DFT results

Crystal & Symmetry & Case & Functional & Result & experiment \\
\hline
GeSi$_2$ & Cm, monoclinic & +1.5% [001] uniaxial strain & PBE & unit-cell parameter a 14.56 Å; b 3.914 Å; unit-cell edge length c 9.518 Å; calculated density 3.288 g/cm3; mean distance to the closest neighbouring atom 2.395 Å; shortest Si–neighbor distance in the first coordination shell 2.365 Å & - \\
α-cristobalite SiO2 & P43212 & at 10 GPa & PBEsol & unit-cell parameter a 4.587 Å; unit-cell edge length c 6.115 Å; calculated density 3.102 g/cm3; mean distance to the closest neighbouring atom 1.624 Å; shortest Si–neighbor distance in the first coordination shell 1.624 Å; d$_{max}$ from Si to its first coordination shell 1.630 Å & SiO2 (cristobalite, tetragonal, P41212) at ambient pressure: density = 2.3 g/cm³; SiO2 (low-cristobalite, P41212) at ambient pressure: a = 4.97, c = 6.94 Å \\
ordered Hf$_{0.25}$Zr$_{0.75}$ & P$\bar{6}$m2, hexagonal & - & PBEsol & unit-cell parameter a 3.181 Å; unit-cell edge length c 10.17 Å; calculated density 8.426 g/cm3; mean distance to the closest neighbouring atom 3.128 Å & - \\
PdPtTe$_2$ & Pmmm, orthorhombic & -1.5% [001] uniaxial strain & PBEsol & unit-cell parameter a 3.992 Å; b 4.017 Å; calculated density 8.642 g/cm3; mean distance to the closest neighbouring atom 2.604 Å; shortest Pd–neighbor distance in the first coordination shell 2.610 Å; d$_{max}$ from Pd to its first coordination shell 2.610 Å & - \\
Pb$_3$ZrTi$_2$O$_9$ & Cmm2, orthorhombic & +2.4% [010] uniaxial strain & PBE & unit-cell parameter a 5.606 Å; b 17.12 Å; unit-cell edge length c 4.402 Å; calculated density 7.485 g/cm3; mean distance to the closest neighbouring atom 2.028 Å; shortest O–neighbor distance in the first coordination shell 1.747 Å & - \\
LaSi$_2$NbO$_8$ & I$\bar{4}$m2, tetragonal & - & PBEsol & unit-cell parameter a 6.874 Å; unit-cell edge length c 5.986 Å; calculated density 4.883 g/cm3; mean distance to the closest neighbouring atom 1.745 Å; shortest Si–neighbor distance in the first coordination shell 1.634 Å; d$_{max}$ from Si to its first coordination shell 1.661 Å & - \\
NaBiO$_2$ & P4mm, tetragonal & pressure: 2.5 GPa & PBE & unit-cell parameter a 4.118 Å; unit-cell edge length c 3.601 Å; calculated density 7.178 g/cm3; mean distance to the closest neighbouring atom 2.245 Å; shortest Na–neighbor distance in the first coordination shell 2.285 Å; d$_{max}$ from Na to its first coordination shell 2.285 Å & - \\
TiTaNbAl$_9$ & Fmm2, orthorhombic & - & r²SCAN & unit-cell parameter a 5.413 Å; b 8.555 Å; unit-cell edge length c 16.23 Å; calculated density 4.989 g/cm3; mean distance to the closest neighbouring atom 2.698 Å; shortest Ta–neighbor distance in the first coordination shell 2.707 Å & - \\
Ag$_2$In & Pmm2, orthorhombic & - & PBE & unit-cell parameter a 3.129 Å; b 4.810 Å; unit-cell edge length c 16.11 Å; calculated density 9.054 g/cm3; mean distance to the closest neighbouring atom 2.953 Å; shortest In–neighbor distance in the first coordination shell 2.928 Å & - \\
Rb$_3$CrBr$_6$ & I4/mmm, tetragonal & pressure: 4 GPa & PBEsol & unit-cell parameter a 7.635 Å; unit-cell edge length c 11.30 Å; calculated density 3.971 g/cm3; mean distance to the closest neighbouring atom 2.637 Å; shortest Rb–neighbor distance in the first coordination shell 3.115 Å; d$_{max}$ from Rb to its first coordination shell 3.178 Å & - \\
SnPtS$_4$ & C2/m, monoclinic & - & PBE+D3(BJ) & unit-cell parameter a 12.48 Å; b 3.615 Å; unit-cell edge length c 6.256 Å; calculated density 5.984 g/cm3; mean distance to the closest neighbouring atom 2.427 Å; cell angle beta (conventional cell) 119.6 ° & - \\
LiCr7O12 & Im-3 & - & PBE+U & unit-cell parameter a 7.423 Å & - \\
Hf$_2$Si$_2$SeS & P4mm, tetragonal & - & PBE & unit-cell parameter a 3.560 Å; unit-cell edge length c 8.345 Å; calculated density 8.228 g/cm3; mean distance to the closest neighbouring atom 2.643 Å; shortest Se–neighbor distance in the first coordination shell 2.736 Å; d$_{max}$ from Se to its first coordination shell 2.736 Å & - \\
Rb2V2O5F2 & C2/c & - & PBE+U & unit-cell parameter a 14.03 Å; b 8.051 Å; unit-cell edge length c 7.836 Å; cell angle beta (conventional cell) 90.20 ° & - \\
Li$_2$NbBiO$_6$ & R$\bar{3}$, rhombohedral & - & PBE & unit-cell parameter a 5.266 Å; unit-cell edge length c 14.46 Å; calculated density 5.907 g/cm3; mean distance to the closest neighbouring atom 1.986 Å & - \\
CsCo$_2$F$_5$ & Imma, orthorhombic & - & PBE+U & unit-cell parameter a 6.726 Å; b 7.600 Å; unit-cell edge length c 10.70 Å & - \\